According to LDA, ZnNi2Sb (Fm-3m) has a formation energy per atom of -0.13 eV/atom. According to HSE, Ag₃BaGe (I4mm) has a formation energy per atom of -0.24 eV/atom. According to PBEsol+DMFT, Ga₂Ti₄VTa (I4/mmm) (biaxially strained by +2% in the (001) plane, cell otherwise fixed) has a highest long-lived on-site d-electron moment in the paramagnetic (PM) phase of 1.497 Bohr magnetons, a highest instantaneous on-site magnetic moment of the d electrons of 2.312 Bohr magnetons and a mass enhancement factor of 1.835. According to optB88-vdW, Au₅V (P2/m) has a density of states N(E) averaged over approximately EF ± 0.4 eV of 0.645 states/eV per atom and a highest spin magnetic moment among all atomic sites of 2.644 Bohr magnetons. According to LDA, MoGeSi (P4/mmm) (remark: doubtful: it includes the strain energy of another functional's geometry) has a formation energy per atom of -0.39 eV/atom. According to WC, Ca₂SrP₂ (P3̄m1) has a hole effective mass mh* harmonically averaged over directions of 0.661 m_0. At the GGA-PBEsol level, NbSr₂O₄ (I4/mmm) (uniaxially strained by +1% along [110]) shows a cell volume per atom of 14.4 Å³/atom. At the r²SCAN level, BiCuSr (P6̄m2) shows a formation energy per atom of -0.60 eV/atom. At the LAK level, HgAgCsSe₂ (I4̄m2) shows a formation energy per atom of -0.56 eV/atom. At the HSE12s level, wolframite TaInO₄ (P2/c) (+0.5% equibiaxial strain in (001)) shows a calculated minimum direct energy gap of 5.933 eV, an E_strain of 0.599 meV/atom and an average in-plane stress (σxx + σyy)/2 (tensile > 0) of 1.593 GPa. At the HSE level, CuPdRhZr (Pmmm) shows a calculated bandgap of 0.00 eV. According to HSE06+D3, Bi₂STeF₂ (P3m1) has a calculated bandgap of 1.81 eV. According to PET-OMAD-S (machine-learned potential), TaZrBa₂O₆ (Fm3̄m) has a bulk modulus B0 of 172 GPa. At the PET-OMat-S (machine-learned potential) level, Ta2MnRu (Fm-3m) shows a formation energy per atom of -0.29 eV/atom. At the PET-OMAD-S (machine-learned potential) level, CdO (Fm-3m) (+0.8% biaxial strain in the (001) plane) shows an E_strain of 1.010 meV/atom and an average in-plane stress (σxx + σyy)/2 (tensile > 0) of 1.522 GPa. According to SG4, RhZrHf₂ (P4/mmm) (uniaxially strained by +1.6% along [110]) has a density of states N(E) averaged over approximately EF ± 0.2 eV of 0.910 states/eV per atom, an average Fermi velocity of 3.510 10⁵ m/s, an E_strain of 2.068 meV/atom and a uniaxial tensile stress (negative in compression) of 2.159 GPa.